Calculated properties

Calculations on Ag(111) (Fm-3m) on a LuTaO4(010) (P2/c) substrate with r2SCAN+rVV10 (remark: this method failed a lab check: work of separation) yield a work per unit area to separate the interface into two free surfaces of 0.498 J m⁻².
Calculations on TaC(100)/monolayer InSe with r2SCAN+rVV10 with HSE06 band edges (remark: this method failed a lab check: a barrier's change between two contacts, against spectra) yield an electron barrier height of 0.00359 eV and a hole barrier height of 2.41 eV.
With r2SCAN+rVV10, we obtain for P-6m2 WN(10-10) on P6/mmm YSi2(11-20), fit 3 a work per unit area to separate the interface into two free surfaces of 1.46 J m⁻², a minimum distance across the interface d_min of 1.80 angstrom and a contact potential difference of 1.35 eV.
With r2SCAN+rVV10, we obtain for CuAl2(110) (I4/mcm) on a BiS2(10-1) (C2/m) substrate a minimum distance across the interface d_min of 2.24 angstrom.
With r2SCAN+rVV10, we obtain for WS2(0001) (P6_3/mmc) on a PbTe(100) (Fm-3m) substrate a work per unit area to separate the interface into two free surfaces of 0.342 J m⁻², a minimum distance across the interface d_min of 3.55 angstrom and a dipole potential step across the interface of 0.0723 eV.
Calculations on InAs(110) (F-43m) on a BaF2(110) (Fm-3m) substrate, coincidence cell 3 with r2SCAN+rVV10 yield a work per unit area to separate the interface into two free surfaces of 0.329 J m⁻², a minimum distance across the interface d_min of 2.15 angstrom and a dipole potential step across the interface of 2.12 eV.
Calculations on GdScO3(100) (Pnma) on a BP(110) (F-43m) substrate with r2SCAN+rVV10 with HSE06 band edges (remark: 4f levels left out) yield a valence band step from BP to GdScO3 of -3.11 eV and a conduction band step from BP to GdScO3 of 1.22 eV.
Calculations on a phosphorene/In2Se3-tet van der Waals heterostructure with r2SCAN+rVV10 with HSE06 band edges (remark: this method failed a lab check: barrier for holes) yield a valence band step from phosphorene to In2Se3-tet of -0.114 eV.
With r2SCAN, we obtain for SrNi9P5 (P6_3/mmc, hexagonal) a volumetric mass density of 6.63 g/cm3, a decomposition energy (negative if stable) of -33 meV per atom, an E_coh per atom of 4.74 eV per atom and a density of states at the Fermi level of 0.54 per eV per atom.
With r2SCAN, we obtain for Zn3BeSe4 (P-43m, cubic) a theoretical bandgap energy of 2.48 eV.
Calculations on monolayer GaTe on RuO2(110) with r2SCAN+rVV10 with HSE06 band edges (remark: this method failed a lab check: a barrier's change between two contacts, against spectra) yield an electron barrier height of 1.40 eV and a hole barrier height of 0.723 eV.
With r2SCAN, we obtain for rock-salt ThC (Fm-3m) a magnetization M of 0.00 μB per atom.